First-principles data

CoNiSi2, (010) film, about 12 Å thick (on the ordered crystal's own axes), with Pt for the outermost Co | PBEsol | density of electronic states g(E) within roughly 0.2 eV on either side of the Fermi level 0.441 states/eV per atom
RuIrSi2 (P4/mmm), (110) surface, 6.3 Å film | PBEsol (remark: doubtful) | density of electronic states g(E) within roughly 0.2 eV on either side of the Fermi level 0.391 states/eV per atom
GaLi2 (Cmcm) | PBEsol | density of electronic states g(E) within roughly 0.2 eV on either side of the Fermi level 0.237 states/eV per atom
ordered Zr0.5Ti0.5Se2 (P2/m) | LDA (VWN) | density of electronic states g(E) within roughly 0.2 eV on either side of the Fermi level 0.236 states/eV per atom
Al2CoMn(110) surface (P4/mmm), film thickness 5.9 Å | r²SCAN | density of electronic states g(E) within roughly 0.2 eV on either side of the Fermi level 0.537 states/eV per atom | spin polarization P close to the Fermi level -25.19 % | max. atomic spin moment ms 3.481 μ_B
W (Im-3m) | r²SCAN | density of electronic states g(E) within roughly 0.2 eV on either side of the Fermi level 0.388 states/eV per atom | average band velocity magnitude at EF 8.593 10⁵ m/s
CN2NbTa2 (Amm2) | BLYP | density of electronic states g(E) within roughly 0.2 eV on either side of the Fermi level 0.235 states/eV per atom
CoMo2S4(010) surface (C2/m), film thickness 8.0 Å | PBE | density of electronic states g(E) within roughly 0.2 eV on either side of the Fermi level 0.643 states/eV per atom
Cu2Sb2Sr(100) surface (P4/nmm), film thickness 6.8 Å | r²SCAN | density of electronic states g(E) within roughly 0.2 eV on either side of the Fermi level 0.362 states/eV per atom
CaMg, slab cut parallel to the (11-20) plane, t_film ≈ 7 Å, surface ∥ parent {110}_cubic | WC | density of electronic states g(E) within roughly 0.2 eV on either side of the Fermi level 0.987 states/eV per atom
In2Pt, slab cut parallel to the (111) plane, thickness of about 15 Å, with substitution of the outermost In by Al | PBEsol | density of electronic states g(E) within roughly 0.2 eV on either side of the Fermi level 0.405 states/eV per atom
ordered W0.5Mo0.5Te2 (Pmn2_1), 2D sheet, thickness of 2 layers | PBE+D3(BJ) | density of electronic states g(E) within roughly 0.2 eV on either side of the Fermi level 0.223 states/eV per atom